DFT results

Task: estimate the GLLB-SC result for SnPbF₂Br₂ (P4mm).
Answer: calculated band gap 3.72 eV

Q: What does SevenNet-l3i5 (machine-learned potential) give for monoclinic TaBiBa₂O₆?
A: The volume is 16.2 Å³ per atom.